1. substitutional Sn on an Ga site with added H near the amorphous HfO$_{2}$/amorphous InGaZnO$_{4}$ interface, at a depth of 2.4 Å in amorphous InGaZnO$_{4}$ from interface 2: HISS (remark: one site in one model; shallow levels aren't counted) lowest-formation-energy charge state across the whole amorphous InGaZnO$_{4}$ band gap 2 e